crystal & symmetry & method & shear modulus μ [GPa] & modulus of elasticity in tension [GPa] \\
\hline
La2NSeF & P21/m & r2SCAN & 36 & 92 \\